Calculated properties

## the gas-phase reaction MnCp(CO)2(CNMe) → MnCp(CO)(CNMe) + CO, CNMe: methyl isocyanide
ωB97M-V//PBE0-D3(BJ) results
remark: this method missed its lab check; unsure, as CCSD(T) disagrees
DH_298 (bond dissociation enthalpy): 166.8 kJ mol⁻¹
reaction Gibbs free energy at 298 K and 1 bar: 111 kJ mol⁻¹
reaction Gibbs free energy at 500 K and 1 bar: 72 kJ mol⁻¹
reaction Gibbs free energy at 700 K and 1 bar: 34 kJ mol⁻¹

## Ge-I, S_i diffusion, path: the lowest for long-range travel, charge 0
DD-r²SCAN results
remark: the same calculation in r2SCAN missed its lab check
migration volume (positive if pressure raises the barrier): 3.8 Å^3
lowest slope of migration energy vs. tensile biaxial strain in the (001) plane among hop orientations: -66 meV/%
strain derivative of the migration barrier for biaxial strain in the (001) plane (tensile positive), maximum over orientations: 49 meV/%
(∂Em/∂ε)_min over orientations, uniaxial stress along [110], tension positive: -64 meV/%
maximum strain derivative of the migration barrier over orientations, uniaxial stress along [110] (tensile strain positive): 50 meV/%

## an isolated pair of neutral Fe and In atoms, lowest electronic state found, spin-unrestricted
scalar-relativistic Hartree-Fock results
remark: unlike r2SCAN's
number of spin-up minus spin-down electrons with the atoms 0.9 Å apart: 5
number of spin-up minus spin-down electrons with the atoms 1.2 Å apart: 5
number of spin-up minus spin-down electrons with the atoms 1.3 Å apart: 7
number of spin-up minus spin-down electrons with the atoms 1.4 Å apart: 3
number of spin-up minus spin-down electrons with the atoms 1.6 Å apart: 7
number of spin-up minus spin-down electrons with the atoms 1.8 Å apart: 7

## H2 on Cl/Mo(110) at an Cl precoverage of 8.9 atoms/nm², in-plane cell area 1.12 nm²
optB88-vdW//rev-vdW-DF2 results
remark: the same calculation in rev-vdW-DF2 missed its lab check on clean surfaces
ΔE_ads (negative for stable adsorption): -0.06 eV

## tetragonal NbP (space group I41md), unsupported Ø 0.42 nm nanowire with [110] axial orientation, made, 4-atom Nb2P2 repeat unit, axial transport at 300 K
PBEsol on rescaled r²SCAN geometries results
remark: not checked against measurements; the relaxation wasn't fully converged
ballistic conductance Gb with EF shifted by -0.2 eV: 1.83 G₀
ballistic conductance Gb with EF shifted by -0.1 eV: 1.53 G₀
ballistic conductance Gb with EF shifted by +0.1 eV: 2.13 G₀
ballistic conductance Gb with EF shifted by +0.2 eV: 2.10 G₀

## HCHO(ads) on IrSi(011) (b < a < c setting) with outermost Si layer
optB88-vdW//rev-vdW-DF2 results
remark: the same calculation in rev-vdW-DF2 missed its lab check on binding energies
harmonic Gibbs free energy of adsorption at 10 Pa and 200 °C: -0.45 eV
harmonic Gibbs free energy of adsorption at 10 Pa and 300 °C: -0.19 eV
harmonic Gibbs free energy of adsorption at 10 Pa and 400 °C: 0.07 eV

## amorphous In-Ga-Zn oxide (In:Ga:Zn = 4:1:1), O atom (bonded to 2 In and 1 Ga; 3.83 Å from the defect) at interstitial H (charge -1; as H on metal; nearest metals In at 1.9 Å, In at 2.0 Å, Ga at 2.8 Å, In at 3.0 Å and In at 3.1 Å)
HSE06 on r²SCAN geometries results
remark: such values missed their lab check; a learned potential made the glass; usually not the lowest form at this charge
¹⁷O quadrupole coupling C_Q (eQV_zz/h): 5.61 MHz

## a single Ir adatom on bare TiC(100)
rev-vdW-DF2 results
remark: the same calculation in r2SCAN+rVV10 missed its lab check on metal adatoms
adatom binding energy relative to the free atom (negative = bound): -5.410 eV

## hexagonal GeO2, Hf_Ge center
DFT (r2SCAN) results
remark: this charge state isn't settled
Hf–O nearest-neighbour bond length for charge +3: 1.89 Å
hafnium displacement from the lattice site in the +3 charge state: 1.31 Å
Hf–O nearest-neighbour bond length for charge +1: 1.90 Å
hafnium displacement from the lattice site in the +1 charge state: 0.77 Å
Hf–O nearest-neighbour bond length for charge 0: 1.94 Å
hafnium displacement from the lattice site in the 0 charge state: 0.12 Å

## amorphous InGaZnO4 (a-InGaZnO4), O atom (bonded to 1 In, 1 Ga and 1 Zn; 2.23 Å from the defect) at an O vacancy holding one H (charge -1; as H on metal; the missing O was bonded to 1 In, 1 Ga and 1 Zn; nearest metals Ga at 1.4 Å, In at 1.7 Å, Zn at 2.2 Å, Zn at 3.3 Å and In at 3.5 Å)
LAK on r²SCAN geometries results
remark: such values missed their lab check; a learned potential made the glass; metals trap two of the electrons, and in HSE06 such forms are almost never as stable as charge +1
¹⁷O quadrupole coupling C_Q (eQV_zz/h): 5.32 MHz

## La2O3(0001) (hexagonal, hydroxylated, 10.0 OH/nm²), O atom (in ClMoO2; bonded to Mo, and to La of the surface; accepting an H bond from O) of the adsorbed product of the step O-H* + MoO2Cl2 → O-MoO2Cl* + HCl, surface coverage 0.83 nm⁻²
r²SCAN ΔSCF on r²SCAN+rVV10 geometries results
remark: its lab check passed, but had no case like this; one of several forms of this termination; the surface is metastable, as it has a lower form; the substrate's O line converged slowly; the product may have lower forms
O 1s BE shift from the substrate line (initial-state part only): 2.02 eV

## the reaction N2H4* → 2 NH2* on Ru(0001) precovered with 1.3 (Cp) per nm², 1.59 nm² cell
harmonic transition-state theory on RPBE//rev-vdW-DF2 results
log10 kf(200 °C) in s⁻¹: 9.0
log10 kf(300 °C) in s⁻¹: 9.7
log10 kf(400 °C) in s⁻¹: 10.2
log10 of the reverse rate constant in s⁻¹ at 300 °C, per site at unit coverages: -5.8

## the aqueous cleavage of the Ge-H bond of GeH(GeH3)2-H (a cluster model of germanium) by water, 6 further explicit waters, in pure water, direct path with no adduct
ωB97M-V/C-PCM//B3LYP-D4 results
remark: this method missed its lab check; the change with temperature is unreliable; ωB97M-V's barriers for Ge and SiGe are far above those from measured etch rates
per-bond log10 TST rate (rate in s⁻¹) in water alone at T = 80 °C: -19.4
per-bond log10 TST rate (rate in s⁻¹) in water alone at T = 160 °C: -15.0

## a-In-Zn-O (cation ratio In:Zn = 5:1), O atom (bonded to 3 In and 1 Zn; 2.91 Å from the defect) at an O vacancy (charge 0; the missing O was bonded to 3 In and 1 Zn; nearest metals In at 1.8 Å, Zn at 2.4 Å, In at 2.6 Å, In at 2.7 Å and In at 3.0 Å)
DFT (r2SCAN) results
remark: not checked against measurements; a learned potential made the glass; it may ionize in a larger cell; with the core hole its sign may differ
initial-state O 1s core-level binding energy shift relative to the O average in the defect-free film: 0.36 eV
O 1s binding energy shift in the initial-state approximation, relative to the same atom without the defect: 0.25 eV

## monoclinic HfO2, As_O center, on O bonded to 3 Hf at 2.08 Å on average, magnetization 0 μB per cell at charge +7 and 1 μB per cell at charge +6
hybrid DFT (HSE06) results
remark: it has rearranged away from the named sites; one charge is never the lowest (negative U); an unsure charge correction; the carrier changes its orbital on the way; the host also self-traps holes; such barriers missed their lab check, and real ones can be far lower
classical activation energy for hole capture at charge +6, from the CC diagram: 0.00 eV
Eb (Marcus), hole capture, q = +6: 0.00 eV

## cubic AsGa (space group F-43m), tensile axis ∥ [110], all other σij = 0
DFT (r2SCAN) results
strain energy at 1% tensile strain: 0.9 meV per atom
strain energy at 2.5% tensile strain: 5.1 meV per atom
strain energy at 5% tensile strain: 19.5 meV per atom
strain energy at 7.5% tensile strain: 41.7 meV per atom
strain energy at 10% tensile strain: 70.1 meV per atom
strain energy at 12.5% tensile strain: 103.5 meV per atom

## gas-phase dissociation dmp⁻ → (CH3)2NCH2CH2 + CH2⁻, parent molecule: 3-dimethylaminopropyl radical
ωB97M-V//ωB97X-D3(BJ) results
remark: not checked against measurements
dissociation energy (T = 0 K): 3.60 eV

## diamond cubic Si (space group Fd-3m), In_Si–S_Si, charge +1, atom: S with 3 Si at 2.35 to 2.36 Å and 1 In at 2.73 Å, part of the defect
HSE06 ΔSCF on r²SCAN geometries results
remark: such values missed their lab check, which had only other elements; one k-point can split like atoms by about 0.3 eV; less sure, as charge may have moved towards the hole
S 2p core-level shift with respect to S_Si in the 0 charge state: 0.89 eV

## bare Cu(100), reaction MoO2Cl2 → MoO2Cl* + Cl* (dissociative adsorption), 1.01 nm² cell
r²SCAN+rVV10 results
qB(reacting Cu, TS): 0.17 e
qB(reacting Mo, TS): 1.93 e
qB(reacting Cl, TS): -0.57 e

## trimethylsilylated amorphous SiO2 (2.1 OSiMe3 nm⁻², 2.1 OH nm⁻²), band of the rock of CH3 bonded to Si (mixed with the antisymmetric Si-C stretch of CH3 bonded to Si; the 2nd highest in wavenumber of 3 such; 6 modes per cell), in-plane cell area of 1.5 nm²
r²SCAN+rVV10 results
remark: such values missed their lab check in r2SCAN+rVV10; one small patch, and a learned potential made the glass
harmonic wave number of the lowest-energy mode in the band: 763 cm^-1
ω_harm (highest mode of the band): 775 cm^-1

## F on O's site in amorphous Ga-Zn oxide (Ga:Zn = 1:5)
DFT (r2SCAN) results
remark: a learned potential made the glass; not checked against measurements; some of its traps are shallow in r2SCAN, and may ionise in a larger cell
standard deviation of the ε(+1/-1) transition level across defect sites: 0.24 eV

## amorphous In-Ga-Zn-O (In:Ga:Zn = 1:2:1), O atom (bonded to 3 Ga; 3.34 Å from the defect) at an O vacancy (charge 0; the missing O was bonded to 1 In, 2 Ga and 1 Zn; nearest metals Ga at 1.6 Å, In at 1.7 Å, Ga at 2.5 Å, Zn at 2.6 Å and In at 3.8 Å)
LAK on r²SCAN geometries results
remark: such values missed their lab check; a learned potential made the glass
¹⁷O quadrupole coupling C_Q (eQV_zz/h): 4.99 MHz

## 4H-CSi, C_i center, 4H polytype, charge 0, Cs symmetry, local vibrational mode: the 2nd highest of 4, an asymmetric Si-C-Si stretch
DFT (r2SCAN) results
remark: the ground state's spin is unsure
mode frequency (harmonic): 1040 cm^-1
harmonic vibrational wavenumber after ¹²C → ¹³C isotopic substitution of the defect's C: 1009 cm^-1

## the gas-phase dissociative electron attachment e⁻ + WO2I → WOI⁻ + O
ωB97M-V//ωB97X-D3(BJ) results
remark: not checked against measurements; a ground state's spin is unsure
thermochemical threshold Eth(0 K): 4.95 eV